Simulation summary

Calculations on Pt3 Zn5 in Cmmm, no. 65 with r²SCAN yield an Im ε_inter at ħω = 3 eV of 12 and an Im ε_inter at ħω = 5 eV of 8.5.

With r²SCAN, we obtain for Cr1 Ga1 Rh1 Zn1 in F-43m, no. 216 an Im ε_inter at ħω = 0.5 eV of 23, an Im ε_inter at ħω = 0.75 eV of 16, an Im ε_inter at ħω = 1 eV of 13, an Im ε_inter at ħω = 1.25 eV of 13, an Im ε_inter at ħω = 1.5 eV of 13 and an Im ε_inter at ħω = 2 eV of 15.

With r²SCAN, we obtain for Al2 Sr3 Zn3 in Cmcm, no. 63 an Im ε_inter at ħω = 0.5 eV of 65, an Im ε_inter at ħω = 0.75 eV of 37, an Im ε_inter at ħω = 1 eV of 29, an Im ε_inter at ħω = 1.25 eV of 27, an Im ε_inter at ħω = 1.5 eV of 22 and an Im ε_inter at ħω = 2 eV of 17.

With r²SCAN, we obtain for Ga2 La1 Mg1 Pd1 in Imm2, no. 44 an Im ε_inter at ħω = 0.5 eV of 49, an Im ε_inter at ħω = 0.75 eV of 51, an Im ε_inter at ħω = 1 eV of 38, an Im ε_inter at ħω = 1.25 eV of 23, an Im ε_inter at ħω = 1.5 eV of 18 and an Im ε_inter at ħω = 2 eV of 19.

With r²SCAN, we obtain for Co5 Mn1 in P-62m, no. 189 an Im ε_inter at ħω = 3 eV of 15 and an Im ε_inter at ħω = 5 eV of 5.9.

With r²SCAN, we obtain for Nb2 Ti1 V1 in P4/mmm, no. 123 an Im ε_inter at ħω = 0.5 eV of 106, an Im ε_inter at ħω = 0.75 eV of 66, an Im ε_inter at ħω = 1 eV of 44, an Im ε_inter at ħω = 1.25 eV of 26, an Im ε_inter at ħω = 1.5 eV of 20 and an Im ε_inter at ħω = 2 eV of 18.

Calculations on BaZn2F7 in Cmmm with r²SCAN yield an Im ε_inter at ħω = 0.5 eV of 7.9, an Im ε_inter at ħω = 0.75 eV of 3.7, an Im ε_inter at ħω = 1 eV of 2.1, an Im ε_inter at ħω = 1.25 eV of 1.8, an Im ε_inter at ħω = 1.5 eV of 1.5 and an Im ε_inter at ħω = 2 eV of 0.75.

Calculations on Sr4BiTe3 in Pm-3m with r2SCAN+rVV10 yield an Im ε_inter at ħω = 3 eV of 2.7 and an Im ε_inter at ħω = 5 eV of 6.7.